Simulation summary

| Compound | Symmetry | Case | Functional | Result |
|---|---|---|---|---|
| Ti2Ag5 | R-3m | - | r²SCAN | ΔE_f 0.0 eV/atom |
| Rb2LiAuH6 | I4/mmm | -0.5% uniaxial strain along [100] | HSE06 | theoretical smallest direct gap 3.859 eV |
| Na2HgSiSSe3 | Cm | - | r2SCAN+D3(BJ) | hole effective mass m_h* harmonically averaged over directions 0.968 m_0 |
| Co3PdNi4 | C2/m | -2% biaxial strain parallel to (100) | r²SCAN | theoretical bandgap 0.0 eV |